According to r2SCAN+rVV10, Th2(CN2)N2 [P-3m1] has a volumetric mass density of 7.77 g cm⁻³ and a crystal binding energy relative to isolated atoms of 7.16 eV atom⁻¹.
At the DFT (r2SCAN) level, Ba4Pa2O9 [P63/mmc] shows a volumetric mass density of 6.29 g cm⁻³, an energy above the convex hull of competing phases of 173 meV per atom and a crystal binding energy relative to isolated atoms of 6.41 eV atom⁻¹.
According to r2SCAN+D4, gallaborane [P21] has a volumetric mass density of 1.82 g cm⁻³ and an energy above the convex hull of competing phases of 70 meV per atom.
According to r2SCAN+rVV10, CaMgBeN2 [P4/nmm] has a volumetric mass density of 2.34 g cm⁻³, an energy above the convex hull of competing phases of 107 meV per atom and a crystal binding energy relative to isolated atoms of 4.57 eV atom⁻¹.
According to r2SCAN+rVV10, CuFe4S4 [Pmmn] has a volumetric mass density of 4.52 g cm⁻³, a crystal binding energy relative to isolated atoms of 4.41 eV atom⁻¹ and an electronic DOS g(EF) of 0.00 per eV per atom.
According to optB86b-vdW, rhombohedral silver bismuth diselenide [R-3m] has a volumetric mass density of 8.01 g cm⁻³. In experiments on AgBiSe2 (P-3m1), the density is 7.95 g/cm³ (300 K, X-ray density).
According to r2SCAN+U, vanadium(IV) chloride [P21/c] has a volumetric mass density of 2.06 g cm⁻³ and an energy above the convex hull of competing phases of -29 meV per atom.
At the r2SCAN+U level, CaCrSiO5 [C2/c] shows a volumetric mass density of 3.77 g cm⁻³.
According to DFT (r2SCAN), Ti2Cu3 [I4/mmm] has a volumetric mass density of 6.97 g cm⁻³, an energy above the convex hull of competing phases of 40 meV per atom, a crystal binding energy relative to isolated atoms of 4.31 eV atom⁻¹ and an electronic DOS g(EF) of 0.53 per eV per atom.
According to r2SCAN+rVV10, NaLiB2O4 [P21/c] has a volumetric mass density of 2.51 g cm⁻³, an energy above the convex hull of competing phases of 36 meV per atom and a crystal binding energy relative to isolated atoms of 5.84 eV atom⁻¹.
According to DFT (r2SCAN), KNaCaSn [F-43m] has a volumetric mass density of 2.99 g cm⁻³, an energy above the convex hull of competing phases of 35 meV per atom and a crystal binding energy relative to isolated atoms of 2.18 eV atom⁻¹.
According to DFT (r2SCAN), Fe2CoGe [F-43m] has a volumetric mass density of 8.76 g cm⁻³, an energy above the convex hull of competing phases of 47 meV per atom, a crystal binding energy relative to isolated atoms of 4.58 eV atom⁻¹ and an electronic DOS g(EF) of 0.67 per eV per atom.
At the r2SCAN+rVV10 level, KRu2P2 [I4/mmm] shows a volumetric mass density of 5.12 g cm⁻³, a crystal binding energy relative to isolated atoms of 4.99 eV atom⁻¹ and an electronic DOS g(EF) of 0.43 per eV per atom.
According to r2SCAN+rVV10, NaCuO2 [Cmcm] has a volumetric mass density of 3.92 g cm⁻³, an energy above the convex hull of competing phases of 21 meV per atom and a crystal binding energy relative to isolated atoms of 3.91 eV atom⁻¹.
According to DFT (r2SCAN), Ce2W9O28 [I4/mmm] has a volumetric mass density of 7.57 g cm⁻³, an energy above the convex hull of competing phases of 58 meV per atom, a crystal binding energy relative to isolated atoms of 6.55 eV atom⁻¹ and an electronic DOS g(EF) of 0.23 per eV per atom.
At the DFT (r2SCAN) level, potassium metaaluminate [I-42d] shows a volumetric mass density of 2.84 g cm⁻³, an energy above the convex hull of competing phases of -146 meV per atom and a crystal binding energy relative to isolated atoms of 5.34 eV atom⁻¹.
At the DFT (PBE) level, Cs3LaF6 [Fm-3m] shows a volumetric mass density of 3.89 g cm⁻³, an energy above the convex hull of competing phases of 20 meV per atom and a crystal binding energy relative to isolated atoms of 4.57 eV atom⁻¹.
According to DFT (r2SCAN), Nb3Mn3C [I41md] has a volumetric mass density of 7.55 g cm⁻³, an energy above the convex hull of competing phases of -2 meV per atom, a crystal binding energy relative to isolated atoms of 5.50 eV atom⁻¹ and an electronic DOS g(EF) of 0.46 per eV per atom.
At the DFT (r2SCAN) level, Cd2AsBr [P-4m2] shows a volumetric mass density of 5.09 g cm⁻³, an energy above the convex hull of competing phases of 29 meV per atom and a crystal binding energy relative to isolated atoms of 2.07 eV atom⁻¹.
According to DFT (r2SCAN), CaSb2O6 [P63/mcm] has a volumetric mass density of 5.14 g cm⁻³, an energy above the convex hull of competing phases of 18 meV per atom and a crystal binding energy relative to isolated atoms of 4.74 eV atom⁻¹.
At the DFT (r2SCAN) level, BaRu2Ge2 [Fddd] shows a volumetric mass density of 7.46 g cm⁻³, an energy above the convex hull of competing phases of -142 meV per atom, a crystal binding energy relative to isolated atoms of 5.02 eV atom⁻¹ and an electronic DOS g(EF) of 0.27 per eV per atom.
According to r2SCAN+U, AgNiF4 [P21/c] has a volumetric mass density of 5.35 g cm⁻³ and an energy above the convex hull of competing phases of 23 meV per atom.
According to DFT (PBE), RhBe [Pm-3m] has a volumetric mass density of 8.65 g cm⁻³, a crystal binding energy relative to isolated atoms of 5.33 eV atom⁻¹ and an electronic DOS g(EF) of 0.70 per eV per atom. Experimentally, it has a density of 9.036 g/cm³ (X-ray density).
At the r2SCAN+U level, Ag3Ni2F7 [P-1] shows a volumetric mass density of 5.64 g cm⁻³.
According to DFT (PBE), Li7O2Br3 [I4/mmm] has a volumetric mass density of 2.62 g cm⁻³, an energy above the convex hull of competing phases of 172 meV per atom and a crystal binding energy relative to isolated atoms of 3.34 eV atom⁻¹.
At the r2SCAN+U level, SrMnO2 [C2/m] shows a volumetric mass density of 5.24 g cm⁻³.
At the DFT (r2SCAN) level, Na2LiAl(BO3)2 [P-3m1] shows a volumetric mass density of 2.88 g cm⁻³, an energy above the convex hull of competing phases of 56 meV per atom and a crystal binding energy relative to isolated atoms of 5.62 eV atom⁻¹.
According to r2SCAN+rVV10, Na4HgAs2 [Immm] has a volumetric mass density of 3.51 g cm⁻³, an energy above the convex hull of competing phases of 121 meV per atom and a crystal binding energy relative to isolated atoms of 2.00 eV atom⁻¹.
At the r2SCAN+rVV10 level, Na4MoFe2As4 [I-42m] shows a volumetric mass density of 4.41 g cm⁻³ and a crystal binding energy relative to isolated atoms of 3.39 eV atom⁻¹.
At the DFT (r2SCAN) level, TlCa2LuO5 [Cmc21] shows a volumetric mass density of 7.20 g cm⁻³, an energy above the convex hull of competing phases of 31 meV per atom and a crystal binding energy relative to isolated atoms of 5.45 eV atom⁻¹.
At the DFT (PBE) level, Na4EuSi2S6 [C2/m] shows a volumetric mass density of 2.76 g cm⁻³, an energy above the convex hull of competing phases of -4 meV per atom and a crystal binding energy relative to isolated atoms of 3.79 eV atom⁻¹. In the lab, Na4EuSi2S6 (monoclinic) shows a density of 2.823 g/cm³ (single crystal, calculated from X-ray cell).
At the r2SCAN+U+rVV10 level, K2NiCoCl6 [P21/m] shows a volumetric mass density of 3.04 g cm⁻³ and an energy above the convex hull of competing phases of 0 meV per atom.